adsorbed Ta monomer on compressively strained Cu(100) (3%, biaxial) | transition-state theory on RPBE with r2SCAN+rVV10's prefactor (remark: not checked against measurements; functionals disagree on its spin; the prefactor is assumed, and may be tenfold off) | exchange frequency per pathway with a surface atom at 25 °C 12000 s⁻¹ | exchange frequency per pathway with a surface atom at 100 °C 590000 s⁻¹ | exchange frequency per pathway with a surface atom at 250 °C 4.7e+07 s⁻¹ | exchange frequency per pathway with a surface atom at 400 °C 5.4e+08 s⁻¹
lone Ta ad-atom on W(100) | transition-state theory on RPBE with r2SCAN+rVV10's prefactor (remark: the same calculation in r2SCAN+rVV10 missed its lab check on barriers; the prefactor is assumed, and may be tenfold off) | exchange frequency per pathway with a surface atom at 25 °C 1.1e-23 s⁻¹ | exchange frequency per pathway with a surface atom at 100 °C 1.4e-16 s⁻¹ | exchange frequency per pathway with a surface atom at 250 °C 1.9e-08 s⁻¹ | exchange frequency per pathway with a surface atom at 400 °C 0.00058 s⁻¹
a single Ni adatom on Ir(110) | transition-state theory on RPBE with PBEsol's prefactor (remark: the same calculation in r2SCAN+rVV10 missed its lab check on barriers; the prefactor is assumed, and may be tenfold off) | exchange frequency per pathway with a surface atom at 25 °C 2.4e-08 s⁻¹ | exchange frequency per pathway with a surface atom at 100 °C 0.00024 s⁻¹ | exchange frequency per pathway with a surface atom at 250 °C 8.7 s⁻¹ | exchange frequency per pathway with a surface atom at 400 °C 2900 s⁻¹
lone Ta ad-atom on Ru(10-10) | transition-state theory on RPBE with PBEsol's prefactor (remark: the same calculation in r2SCAN+rVV10 missed its lab check on barriers; the slab's magnetism may be an artefact; the prefactor is assumed, and may be tenfold off) | exchange frequency per pathway with a surface atom at 25 °C 7.4e-16 s⁻¹ | exchange frequency per pathway with a surface atom at 100 °C 2.8e-10 s⁻¹ | exchange frequency per pathway with a surface atom at 250 °C 0.00063 s⁻¹ | exchange frequency per pathway with a surface atom at 400 °C 2.1 s⁻¹